DFT results

| formula | symmetry | theory | result |
|---|---|---|---|
| hexagonal TiAu$_{3}$Al$_{2}$ | P6$_{3}$/mmc | r²SCAN | minimum gold–aluminum bond distance d$_{min}$ 2.57 Å; minimum titanium–gold bond distance d$_{min}$ 2.89 Å |
| Ca2TaPt3Ge4 | P-4m2 | r²SCAN | formation enthalpy -0.73 eV/atom |
| rhombohedral MnIn$_{2}$TiO$_{6}$ | R3 | r2SCAN+U | saturation magnetisation μ_0M_s 0.49 T |
| orthorhombic Rb$_{2}$AcF$_{6}$ | Immm | r²SCAN | saturation magnetisation μ_0M_s 0.063 T; spin polarization of the density of states at the Fermi level -100 % |